Formula  Symmetry  Method  Result
Bi3AgCa3  C2/m  r2SCAN+rVV10  orbital-resolved DOS at E_F for Ca 3d (eV⁻¹ per Ca atom) 0.060; orbital-resolved DOS at E_F for Ag 4d (eV⁻¹ per Ag atom) 0.015; orbital-resolved DOS at E_F for Bi 6s (eV⁻¹ per Bi atom) 0.006; orbital-resolved DOS at E_F for Bi 6p (eV⁻¹ per Bi atom) 0.13
Y5Zr  Amm2  DFT (r2SCAN)  volume scaling exponent of the magnetic moment 0.65; modulus of hydrostatic compression 46.3 GPa